Calculated properties

As measured, BeSiN2 (Pna21) has a density of 3.24 g/cm³ (298 K, X-ray). With r2SCAN meta-GGA, we obtain for wurtzite-derived beryllium silicon nitride a theoretical density of 3.24 g cm⁻³, an energy relative to competing phases of -143 meV atom⁻¹ and an atomisation energy per atom of 5.91 eV per atom.
Calculations on ZrRh3B (Pm-3m) with r2SCAN meta-GGA yield a theoretical density of 9.81 g cm⁻³, an energy relative to competing phases of 37 meV atom⁻¹, an atomisation energy per atom of 6.42 eV per atom and a total DOS at the Fermi energy of 0.02 per eV per atom.